V$_{3}$TaSi$_{3}$Ge in Pmm2 by PBEsol -> mass density 7.400 g/cc, mean nearest-neighbour (NN) spacing 2.481 angstrom, unit-cell parameter a 3.326 angstrom, unit-cell parameter b 4.394 angstrom, lattice parameter c 7.534 angstrom, mean distance d$_{avg}$ of the 12 nearest atoms from the V site 2.711 angstrom